First-principles data

clean Mo(110) vs. a-Si3N4 bearing 4.3 NH2/nm² and 4.3 NH/nm², initial uptake of Mo(CO)6 after the inhibitor butylamine (100 Pa; a full layer wherever it stays), at 10 Pa precursor by transition-state theory on r2SCAN+rVV10 (no better than guessing on published processes) (remark: this method missed its lab check on sticking probabilities; first steps on ideal surfaces, not a film's selectivity; one patch of a glass that a learned potential made; the slab has a lower form; this approach missed its lab check on selectivity; uptake on Si3N4 may be too low) → log10 of the ratio of the uptake rate on Mo(110) to that on Si3N4 at 150 °C -26.5